Within rVV10, BiScSb₂S₆ (R3m, rhombohedral) is found to have a lowest zone-centre optic mode frequency (negative when imaginary) of 20.47 cm⁻¹.
CdSbI (P21/m) was studied in r2SCAN+D3(BJ), where its lowest zone-centre optic mode frequency (negative when imaginary) equals 13.91 cm⁻¹.
MoGeO2 (R-3m) (-3% uniaxial strain along [11-20]) was studied in HSE06, where its lowest zone-centre optic mode frequency (negative when imaginary) equals 80.97 cm⁻¹.
Within r²SCAN, MgO (R3m) is found to have a lowest zone-centre optic mode frequency (negative when imaginary) of 121.5 cm⁻¹, a mean electronic dielectric constant ε∞ of 2.835, an orientationally averaged refractive index in the long-wavelength limit of 1.684 and a birefringence Δn (ne − no) of 0.009. When MgO (Fm-3m) is measured, the electronic permittivity is 3.01. When MgO (periclase, Fm-3m) is measured, the refractive index is 1.74 (visible light).
Within PET-OMAD-S (machine-learned potential), Pt2Mo-type MoNi₂ (Immm, orthorhombic) is found to have a lowest zone-centre optic mode frequency (negative when imaginary) of 164.6 cm⁻¹.
Within PET-OMat-S (machine-learned potential), L12 TiCo₃ (Pm-3m, cubic) (+1.2% biaxial strain parallel to (110)) is found to have a lowest zone-centre optic mode frequency (negative when imaginary) of 173.2 cm⁻¹.
V₄Rh (I4/m, tetragonal) was studied in HSE06, where its lowest zone-centre optic mode frequency (negative when imaginary) equals 171.7 cm⁻¹.
LaCuOTe (lanthanum copper oxytelluride) (P4/nmm, tetragonal) was studied in r2SCAN+D3(BJ)-ATM, where its lowest zone-centre optic mode frequency (negative when imaginary) equals 21.43 cm⁻¹, its mean electronic dielectric constant ε∞ equals 8.048 and its orientationally averaged refractive index in the long-wavelength limit equals 2.837.